DFT results

Rh in Fm-3m, He migration by the interstitial mechanism, path: the lowest for long-range travel | PBEsol (remark: this method missed its lab check) | energy barrier to migration with the cell volume changed hydrostatically by -1.5%: 0.232 eV | energy barrier to migration with the cell volume changed hydrostatically by +1.5%: 0.180 eV | activation energy for migration in the most favorable orientation, uniaxially stressed along [100] to -1% strain: 0.202 eV | activation energy for migration in the most favorable orientation, uniaxially stressed along [100] to +1% strain: 0.193 eV
amorphous Si3N4 with 4.3 NH2 and 4.3 NH per 100 Å² of surface, HfI4 adsorbed on a full inhibitor layer of acetylacetone (enol) (bound by Hacac + NH2* → C5H7O2* + NH3; 3.4 per nm²), 1.16 nm² cell, gas at 10 Pa | transition-state theory on rev-vdW-DF2//r²SCAN+rVV10 (remark: not checked against measurements; one patch of a glass that a learned potential made; the slab has a lower form; with estimated vibrations) | log10 θeq of the intact molecule at 250 °C, neglecting reactions: -3.4
Pd5CdSe in P4/mmm, r2SCAN structure | HSE06 + Boltzmann transport with a constant relaxation time (remark: the same calculation in r2SCAN missed its lab check on Hall coefficients for a constant mean free path; a component's sign depends on the scattering that is assumed) | ordinary RH (B ∥ a, B → 0, 295 K): 5.83 ×10⁻¹⁰ m³/C | ordinary Hall coefficient R0 in the low-field limit (T = 295 K, H ∥ c, negative for electrons): -0.188 ×10⁻¹⁰ m³/C | 295 K ordinary Hall coeff. (low field, avg. over directions, − for electrons, + for holes): 3.83 ×10⁻¹⁰ m³/C
a-InGaO (In:Ga = 3:1), In atom (bonded to 6 O; 2.92 Å from the defect) at interstitial H (charge +1; as a hydroxyl; nearest metals In at 2.6 Å, In at 2.7 Å, In at 2.8 Å, In at 2.9 Å and In at 3.0 Å) | r2SCAN (remark: such values missed their lab check, which had only other elements; a learned potential made the glass; includes a lasting rearrangement of the glass) | indium-115 quadrupolar coupling C_Q: -118 MHz | asymmetry parameter of the nuclear quadrupole interaction: 0.29